Formula, Symmetry, System, Functional, Remark, Result
MgTiAuAg, F-43m, "(110) surface plane, 6.8 Å film", r2SCAN+rVV10, -, density of states within about 0.2 eV of the Fermi level 0.956 states/eV per atom
CaMgRu2O6, P312, -, N12, not the ground state, magnetic moment 0.13 μB per atom